Relaxed structures from a DFT study of C on O's site next to Sr on Hf's site in HfZrO4 (Pc)

They can include metastable forms and reference structures, such as a clean host or a free molecule. Learned potentials proposed many of the starting structures, and made any amorphous part.

A periodic cell (CHf23O95SrZr24, charge -2), relaxed in DD-r2SCAN (20.5% exact exchange):
144
Lattice="-5.2573 -10.0683 5.0593 -5.2122 5.0342 -10.1186 5.2723 -5.0342 -10.1186" pbc="T T T"
Zr -0.106 -1.19 -17.713
O -1.357 0.128 -16.455
O -1.363 -4.845 -16.431
O -0.662 -2.189 -15.883
Hf 0.202 -3.87 -15.166
Hf -2.416 -1.176 -15.172
Hf -2.423 -6.199 -15.148
O -3.817 -5.2 -13.941
O -1.188 -4.83 -13.905
O -3.767 -0.142 -13.929
O -1.195 0.255 -13.927
O -4.51 -7.913 -13.361
O 0.721 -2.878 -13.356
O -4.507 -2.84 -13.425
O -1.87 -2.146 -13.384
O -1.916 -7.173 -13.325
Zr -0.134 -1.161 -12.667
Zr -2.737 -8.882 -12.623
Zr -5.36 -6.203 -12.637
Zr -0.141 -6.186 -12.628
Zr -2.783 -3.847 -12.61
Zr 2.488 -3.849 -12.648
Zr -2.76 1.257 -12.64
O -3.985 -10.274 -11.393
O -1.362 -9.876 -11.358
O -3.876 -5.366 -11.43
O 1.268 -5.218 -11.374
O -1.329 -4.797 -11.357
O 3.891 -4.823 -11.383
O -3.968 -0.095 -11.422
O -1.358 0.22 -11.402
O -5.996 -1.985 -10.954
O -5.995 -7.319 -10.933
O -3.25 -2.754 -10.945
O -3.286 -7.935 -10.775
O -0.685 -7.197 -10.813
O 1.952 -2.86 -10.83
O -0.629 -2.125 -10.81
O -3.3 2.206 -10.808
Hf -5.047 -8.903 -10.152
Hf -2.424 -1.157 -10.16
Hf -2.421 -11.248 -10.127
Hf 0.199 -8.886 -10.118
Hf -2.429 -6.177 -10.109
Hf 2.838 -6.195 -10.125
Hf 0.209 -3.85 -10.116
Hf -5.058 1.178 -10.123
Sr -5.207 -3.898 -9.945
O -3.818 -10.302 -8.877
O -1.179 -9.898 -8.871
O 1.467 -5.217 -8.864
O -1.13 -4.858 -8.851
O 4.08 -4.853 -8.864
O -3.826 -0.215 -8.879
O -6.449 0.164 -8.859
O -1.197 0.211 -8.866
O -3.65 -5.289 -8.689
C -6.649 -5.515 -8.648
O -7.059 -2.315 -8.403
O -1.905 -2.162 -8.351
O -1.912 -12.223 -8.3
O -4.544 -7.98 -8.326
O 0.723 -7.921 -8.311
O -1.876 -7.245 -8.307
O 3.338 -7.203 -8.315
O 0.717 -2.877 -8.292
O -4.544 2.132 -8.289
O -7.187 -6.903 -8.2
O -4.464 -2.87 -7.895
Zr -0.119 -11.261 -7.604
Zr -2.748 -8.921 -7.623
Zr 2.486 -8.898 -7.597
Zr -0.13 -6.229 -7.598
Zr -8.005 -3.959 -7.6
Zr 2.507 -3.869 -7.595
Zr -0.171 -1.188 -7.619
Zr -2.771 1.169 -7.596
Zr -2.717 -3.84 -7.519
Zr -5.392 -1.187 -7.541
Zr -5.154 -6.292 -7.414
O -3.983 -10.257 -6.339
O 1.243 -10.264 -6.33
O -1.375 -9.882 -6.343
O 1.237 -5.273 -6.326
O -9.228 -5.224 -6.325
O -1.338 -4.86 -6.301
O -3.996 -0.192 -6.31
O -1.398 0.187 -6.33
O -3.927 -5.178 -6.193
O -6.577 -4.789 -6.187
O -0.68 -12.244 -5.78
O 1.928 -7.894 -5.789
O -3.363 -7.843 -5.836
O -0.712 -7.224 -5.779
O 1.91 -2.966 -5.769
O -0.694 -2.18 -5.782
O -3.32 2.162 -5.753
O -5.952 -7.237 -5.667
O -8.545 -2.854 -5.736
O -5.924 -2.108 -5.664
O -3.241 -2.889 -5.569
Hf 0.209 -13.918 -5.054
Hf -2.418 -11.242 -5.079
Hf -5.047 -8.929 -5.062
Hf 0.189 -8.902 -5.079
Hf 0.185 -3.894 -5.07
Hf -7.65 -6.175 -5.032
Hf -2.419 -6.199 -5.042
Hf -5.054 -3.823 -5.018
Hf -2.435 -1.149 -5.038
O -3.823 -10.266 -3.83
O -1.2 -9.879 -3.842
O -9.055 -5.22 -3.799
O -1.206 -4.835 -3.794
O -3.846 -0.195 -3.792
O -1.253 0.228 -3.805
O -3.825 -5.234 -3.746
O -6.43 -4.835 -3.734
O -1.931 -12.256 -3.303
O -4.56 -7.914 -3.259
O -1.929 -7.207 -3.291
O -7.191 -7.176 -3.195
O -4.578 -2.872 -3.167
O 0.704 -2.855 -3.25
O -1.921 -2.116 -3.197
Zr -2.784 -8.884 -2.562
Zr -5.387 -6.211 -2.514
Zr -0.152 -6.205 -2.523
Zr -2.786 -3.834 -2.53
Zr -0.169 -1.148 -2.538
O -1.528 -10.003 -1.385
O -4.087 -10.237 -1.314
O -1.406 -4.709 -1.258
O -4.012 -5.216 -1.239
O -3.34 -7.904 -0.727
O -5.956 -7.201 -0.696
O -3.337 -2.84 -0.686
O -0.682 -2.131 -0.672
Hf -2.562 -11.247 -0.158
Hf -5.089 -8.899 -0.012
Hf -2.435 -6.193 -0.028
O -3.981 -10.297 1.195
O -3.836 -5.237 1.272
O -4.547 -7.919 1.799

A periodic cell (CHf23O95SrZr24), relaxed in r2SCAN:
144
Lattice="-5.2808 -10.1022 5.078 -5.2348 5.0511 -10.1561 5.2962 -5.0511 -10.1561" pbc="T T T"
Zr -0.115 -1.179 -17.797
O -1.481 -4.993 -16.537
O -1.367 0.348 -16.504
O -0.764 -1.966 -16.096
Hf -2.394 -1.128 -15.279
Hf -2.425 -6.251 -15.199
Sr 0.147 -3.783 -15.122
O -3.844 -5.254 -13.967
O -3.814 -0.202 -13.97
O -1.235 0.262 -13.985
O -1.309 -5.008 -13.817
O -1.699 -2.259 -13.521
O -4.552 -7.934 -13.411
O -1.896 -7.322 -13.43
O -4.478 -2.864 -13.41
Zr -2.768 -8.947 -12.697
Zr -0.152 -6.307 -12.667
Zr -5.381 -6.22 -12.693
Zr 2.612 -4.279 -12.721
Zr -2.739 -3.894 -12.696
Zr -2.772 1.2 -12.709
C 1.553 -2.449 -12.6
Zr -0.196 -1.035 -12.636
O -4.015 -10.258 -11.429
O -1.378 -9.896 -11.407
O 1.26 -5.275 -11.378
O -3.995 -5.232 -11.416
O -1.374 -4.872 -11.354
O -3.996 -0.192 -11.43
O -1.392 0.221 -11.39
O 3.957 -4.929 -11.349
O 1.915 -2.731 -11.176
O -3.337 -7.9 -10.865
O -3.307 -2.857 -10.86
O -5.947 -2.19 -10.871
O -0.697 -2.203 -10.892
O -3.342 2.209 -10.909
O -0.701 -7.265 -10.819
O -5.948 -7.178 -10.849
Hf -2.49 -11.224 -10.201
Hf -5.089 -8.895 -10.181
Hf 0.148 -3.911 -10.165
Hf -5.052 1.147 -10.152
Hf 0.198 -8.966 -10.128
Hf 2.841 -6.291 -10.115
Hf -2.444 -6.237 -10.136
Hf -5.053 -3.862 -10.149
Hf -2.434 -1.18 -10.13
O -3.885 -10.26 -8.914
O -1.212 -10.006 -8.854
O -3.811 -5.233 -8.884
O 1.44 -5.232 -8.898
O -1.175 -4.86 -8.87
O 4.062 -4.856 -8.888
O -6.444 -4.846 -8.894
O -3.819 -0.183 -8.923
O -6.444 0.184 -8.887
O -1.16 0.161 -8.887
O 0.76 -2.826 -8.478
O 3.325 -7.242 -8.361
O -4.545 2.175 -8.372
O 0.684 -7.963 -8.322
O -4.571 -7.918 -8.334
O -7.208 -7.19 -8.337
O -1.931 -7.225 -8.319
O -4.552 -2.879 -8.319
O -7.207 -2.19 -8.348
O -1.907 -2.179 -8.331
O -2.398 -12.318 -8.19
Zr -2.812 -8.903 -7.602
Zr 2.498 -8.944 -7.598
Zr -5.414 -6.212 -7.624
Zr -0.132 -6.248 -7.614
Zr -8.044 -3.866 -7.611
Zr -2.777 -3.865 -7.598
Zr 2.496 -3.848 -7.638
Zr -5.396 -1.172 -7.567
Zr -0.108 -1.171 -7.62
Zr -2.777 1.173 -7.597
Zr -0.127 -11.269 -7.54
O 1.255 -5.232 -6.358
O -3.88 -0.333 -6.412
O 1.176 -10.274 -6.321
O -4.048 -10.191 -6.278
O -1.419 -9.886 -6.318
O -9.282 -5.242 -6.332
O -4.035 -5.249 -6.335
O -6.672 -4.852 -6.335
O -1.381 -4.87 -6.344
O -1.329 0.216 -6.34
O -3.229 2.293 -5.917
O -0.747 -12.29 -5.771
O -3.334 -7.876 -5.768
O 1.937 -7.911 -5.78
O -5.97 -7.228 -5.807
O -0.692 -7.219 -5.776
O -8.64 -2.847 -5.809
O 1.9 -2.826 -5.828
O -5.956 -2.214 -5.754
O -0.71 -2.22 -5.835
O -3.309 -2.942 -5.723
Hf 0.19 -13.978 -5.069
Hf -2.44 -11.188 -5.054
Hf 0.197 -8.887 -5.058
Hf -7.705 -6.236 -5.077
Hf -2.444 -6.202 -5.075
Hf -5.088 -3.902 -5.054
Hf 0.188 -3.893 -5.103
Hf -2.44 -1.21 -5.138
Hf -5.087 -8.867 -5.024
O -1.144 0.105 -3.851
O -3.809 -10.252 -3.784
O -1.202 -9.886 -3.807
O -3.831 -5.279 -3.794
O -9.087 -5.227 -3.832
O -6.463 -4.901 -3.804
O -1.2 -4.845 -3.817
O -3.833 -0.393 -3.762
O -1.934 -12.254 -3.302
O -7.154 -7.256 -3.303
O -1.91 -7.214 -3.264
O 0.707 -2.895 -3.308
O -4.56 -7.929 -3.205
O -4.593 -2.965 -3.204
O -1.922 -2.171 -3.206
Zr -2.762 -8.893 -2.509
Zr -5.42 -6.232 -2.506
Zr -0.146 -6.217 -2.542
Zr -2.785 -3.876 -2.531
Zr -0.091 -1.241 -2.514
O -4.016 -10.291 -1.255
O -1.391 -9.89 -1.259
O -1.398 -4.872 -1.261
O -4.031 -5.257 -1.233
O -3.345 -7.914 -0.678
O -3.372 -2.893 -0.682
O -0.72 -2.229 -0.704
O -5.972 -7.191 -0.605
Hf -2.461 -11.257 -0.006
Hf -5.087 -8.92 -0.016
Hf -2.446 -6.222 0.016
O -3.834 -10.267 1.269
O -3.849 -5.262 1.293
O -4.717 -7.947 1.862

A periodic cell (CHf23O95SrZr24, charge -1, net moment 1 μB), relaxed in r2SCAN:
144
Lattice="-5.2808 -10.1022 5.078 -5.2348 5.0511 -10.1561 5.2962 -5.0511 -10.1561" pbc="T T T"
Zr -0.09 -1.156 -17.742
O -1.492 0.064 -16.601
O -1.339 -4.849 -16.503
O -0.668 -2.186 -15.918
Hf -2.372 -6.218 -15.253
Hf 0.225 -3.864 -15.224
Hf -2.439 -1.175 -15.233
O -3.754 -5.205 -14.027
O -1.151 -4.867 -13.974
O -3.889 -0.199 -13.97
O -1.334 0.122 -13.884
O -1.863 -7.226 -13.466
O -4.538 -7.98 -13.427
O -4.543 -2.888 -13.438
O 0.709 -2.896 -13.386
O -1.906 -2.201 -13.419
Zr -5.308 -6.21 -12.891
Zr -2.742 -8.934 -12.691
Zr -0.106 -6.235 -12.7
Zr -2.738 -3.865 -12.693
Zr 2.496 -3.849 -12.705
Zr -0.128 -1.145 -12.712
Zr -2.775 1.091 -12.666
O -3.888 -10.392 -11.486
O -3.979 -5.176 -11.47
O -1.322 -9.873 -11.409
O 1.278 -5.235 -11.426
O -6.588 -5.092 -11.362
O 3.894 -4.856 -11.428
O -1.345 -4.842 -11.428
O -4.024 -0.197 -11.407
O -1.371 0.205 -11.369
O -3.191 -7.792 -11.018
C -6.171 -6.411 -10.905
O 1.954 -2.865 -10.85
O -5.992 -2.285 -10.887
O -0.691 -2.183 -10.855
O -3.331 2.179 -10.854
O -0.611 -7.187 -10.837
O -3.331 -2.844 -10.84
Hf -2.47 -11.222 -10.153
Hf 0.206 -8.923 -10.161
Sr -5.219 -8.694 -10.193
Hf -2.405 -6.205 -10.184
Hf 2.842 -6.234 -10.168
Hf 0.207 -3.871 -10.176
Hf -5.048 -3.92 -10.118
Hf -2.415 -1.183 -10.13
Hf -5.059 1.182 -10.128
O -1.193 -9.896 -8.901
O -3.829 -5.251 -8.893
O 1.437 -5.267 -8.918
O 4.085 -4.876 -8.929
O -1.185 -4.825 -8.886
O -3.808 -0.186 -8.882
O -6.437 0.178 -8.898
O -1.174 0.197 -8.862
O -3.807 -10.327 -8.815
O -6.547 -4.774 -8.835
O -1.923 -7.215 -8.361
O 3.361 -7.25 -8.391
O -1.918 -12.266 -8.316
O 0.71 -7.943 -8.327
O -4.554 -2.891 -8.333
O 0.703 -2.886 -8.347
O -1.931 -2.156 -8.314
O -7.195 -2.11 -8.309
O -4.559 2.159 -8.311
O -7.167 -7.261 -8.208
O -4.519 -7.877 -8.011
Zr 2.487 -3.894 -7.686
Zr -0.153 -11.249 -7.62
Zr -2.805 -8.913 -7.597
Zr 2.507 -8.916 -7.63
Zr -5.431 -6.184 -7.579
Zr -0.16 -6.245 -7.643
Zr -2.768 -3.871 -7.611
Zr -8.032 -3.809 -7.585
Zr -5.384 -1.171 -7.617
Zr -0.132 -1.18 -7.604
Zr -2.768 1.192 -7.587
O 1.25 -10.286 -6.361
O 1.18 -5.265 -6.357
O -4.036 -10.302 -6.286
O -1.39 -9.903 -6.337
O -9.289 -5.245 -6.327
O -4.022 -5.237 -6.319
O -1.418 -4.871 -6.334
O -6.67 -4.844 -6.294
O -4.02 -0.196 -6.33
O -1.398 0.184 -6.322
O -0.688 -12.262 -5.762
O 1.928 -7.915 -5.809
O -0.712 -7.228 -5.787
O 1.963 -2.963 -5.835
O -3.335 -2.866 -5.78
O -8.6 -2.846 -5.766
O -5.951 -2.197 -5.811
O -0.698 -2.207 -5.799
O -5.945 -7.194 -5.675
O -3.311 2.156 -5.727
O -3.286 -7.963 -5.642
Hf 0.189 -13.988 -5.091
Hf -2.452 -11.264 -5.081
Hf -5.075 -8.912 -5.058
Hf 0.192 -8.907 -5.118
Hf -7.722 -6.23 -5.064
Hf -2.458 -6.24 -5.058
Hf -5.081 -3.88 -5.061
Hf 0.155 -3.93 -5.117
Hf -2.447 -1.178 -5.079
O -3.827 -10.311 -3.759
O -1.224 -9.85 -3.828
O -3.84 -5.255 -3.801
O -9.109 -5.243 -3.842
O -6.462 -4.866 -3.797
O -1.207 -4.852 -3.797
O -3.832 -0.209 -3.812
O -1.233 0.202 -3.812
O 0.846 -2.714 -3.457
O -1.902 -12.289 -3.3
O -4.547 -2.896 -3.253
O -1.906 -2.188 -3.268
O -4.563 -7.973 -3.18
O -7.212 -7.212 -3.227
O -1.96 -7.21 -3.211
Zr -2.818 -8.929 -2.501
Zr -0.172 -6.273 -2.53
Zr -5.429 -6.226 -2.527
Zr -2.779 -3.886 -2.527
Zr -0.187 -1.15 -2.527
O -4.021 -5.26 -1.258
O -4.081 -10.305 -1.19
O -1.399 -4.892 -1.245
O -0.715 -2.212 -0.754
O -3.345 -7.945 -0.683
O -5.998 -7.211 -0.705
O -3.332 -2.877 -0.719
Hf -5.134 -8.882 0.016
Hf -2.464 -6.231 0.007
Hf -2.819 -11.462 0.305
O -3.84 -5.216 1.245
O -3.96 -10.166 1.367
O -4.584 -7.863 1.81

A periodic cell (CHf23O95SrZr24, charge -2), relaxed in r2SCAN:
144
Lattice="-5.2808 -10.1022 5.078 -5.2348 5.0511 -10.1561 5.2962 -5.0511 -10.1561" pbc="T T T"
Zr -0.105 -1.193 -17.781
O -1.371 -4.862 -16.49
O -1.366 0.128 -16.514
O -0.664 -2.2 -15.94
Hf -2.432 -6.219 -15.206
Hf 0.206 -3.882 -15.224
Hf -2.426 -1.18 -15.231
O -3.828 -5.219 -13.992
O -1.188 -4.843 -13.957
O -3.778 -0.144 -13.98
O -1.194 0.257 -13.979
O -4.532 -2.852 -13.474
O -4.534 -7.941 -13.411
O -1.929 -7.194 -13.373
O 0.721 -2.89 -13.406
O -1.882 -2.152 -13.434
Zr -2.749 -8.912 -12.671
Zr -5.382 -6.223 -12.686
Zr -0.14 -6.206 -12.677
Zr -2.793 -3.859 -12.66
Zr 2.5 -3.862 -12.697
Zr -0.134 -1.164 -12.717
Zr -2.77 1.265 -12.688
O -3.894 -5.387 -11.469
O -3.988 -0.095 -11.462
O -4.006 -10.309 -11.432
O -1.37 -9.909 -11.397
O 1.27 -5.236 -11.413
O -1.338 -4.812 -11.396
O 3.905 -4.838 -11.422
O -1.365 0.222 -11.44
O -6.02 -7.343 -10.97
O -3.266 -2.761 -10.985
O -6.021 -1.991 -10.994
O -0.689 -7.224 -10.851
O 1.961 -2.867 -10.868
O -3.3 -7.96 -10.811
O -0.633 -2.136 -10.849
O -3.315 2.216 -10.843
Hf -2.43 -11.285 -10.167
Hf -5.069 -8.932 -10.192
Hf 0.202 -8.915 -10.159
Hf 2.853 -6.216 -10.165
Hf 0.211 -3.862 -10.157
Hf -2.433 -1.16 -10.201
Hf -5.079 1.183 -10.162
Hf -2.438 -6.197 -10.149
Sr -5.228 -3.913 -9.982
O -3.83 -10.339 -8.91
O -1.178 -9.928 -8.904
O 1.478 -5.238 -8.896
O -1.132 -4.872 -8.885
O 4.103 -4.866 -8.897
O -3.839 -0.22 -8.911
O -6.474 0.166 -8.893
O -1.198 0.214 -8.899
C -6.678 -5.537 -8.681
O -3.663 -5.307 -8.722
O -4.566 -8.008 -8.358
O -7.092 -2.325 -8.437
O -1.917 -2.168 -8.384
O -1.924 -12.261 -8.33
O 0.723 -7.951 -8.343
O -1.888 -7.267 -8.336
O 3.349 -7.225 -8.346
O 0.716 -2.89 -8.325
O -4.568 2.136 -8.319
O -7.218 -6.93 -8.231
O -4.486 -2.882 -7.921
Zr -2.758 -8.952 -7.655
Zr -0.171 -1.193 -7.65
Zr -0.117 -11.299 -7.636
Zr 2.498 -8.929 -7.628
Zr -0.129 -6.25 -7.629
Zr -8.041 -3.972 -7.633
Zr 2.519 -3.882 -7.625
Zr -5.416 -1.188 -7.57
Zr -2.782 1.172 -7.628
Zr -2.726 -3.852 -7.548
Zr -5.173 -6.317 -7.438
O -4.002 -10.293 -6.36
O -1.383 -9.914 -6.363
O -1.406 0.189 -6.351
O 1.247 -10.3 -6.35
O 1.239 -5.292 -6.345
O -9.271 -5.241 -6.346
O -1.345 -4.876 -6.322
O -4.015 -0.193 -6.329
O -3.945 -5.194 -6.213
O -6.607 -4.806 -6.209
O -3.377 -7.868 -5.854
O -0.682 -12.288 -5.799
O 1.937 -7.919 -5.808
O -0.714 -7.25 -5.798
O 1.918 -2.973 -5.791
O -8.581 -2.861 -5.755
O -0.698 -2.191 -5.802
O -3.334 2.172 -5.772
O -5.978 -7.264 -5.683
O -5.951 -2.118 -5.682
O -3.257 -2.895 -5.586
Hf 0.212 -13.964 -5.075
Hf -2.427 -11.28 -5.101
Hf -5.067 -8.962 -5.082
Hf 0.192 -8.932 -5.101
Hf -7.683 -6.195 -5.053
Hf -2.428 -6.221 -5.064
Hf 0.188 -3.908 -5.092
Hf -2.444 -1.152 -5.058
Hf -5.076 -3.836 -5.038
O -1.2 -9.909 -3.855
O -3.835 -10.304 -3.844
O -3.838 -5.256 -3.76
O -9.091 -5.24 -3.812
O -1.208 -4.848 -3.808
O -3.858 -0.199 -3.805
O -1.254 0.233 -3.82
O -6.454 -4.848 -3.748
O -1.943 -12.295 -3.316
O -4.584 -7.945 -3.27
O -1.941 -7.228 -3.303
O 0.703 -2.866 -3.263
O -7.226 -7.198 -3.207
O -4.603 -2.884 -3.179
O -1.933 -2.121 -3.208
Zr -2.796 -8.913 -2.575
Zr -0.169 -1.151 -2.55
Zr -5.409 -6.232 -2.526
Zr -0.151 -6.225 -2.536
Zr -2.798 -3.847 -2.544
O -1.537 -10.035 -1.386
O -4.107 -10.272 -1.317
O -1.416 -4.721 -1.259
O -4.032 -5.234 -1.24
O -3.353 -7.928 -0.727
O -5.983 -7.227 -0.696
O -3.353 -2.846 -0.687
O -0.684 -2.14 -0.671
Hf -2.575 -11.283 -0.162
Hf -5.111 -8.929 -0.016
Hf -2.444 -6.212 -0.033
O -3.994 -10.335 1.198
O -3.847 -5.259 1.278
O -4.571 -7.948 1.804
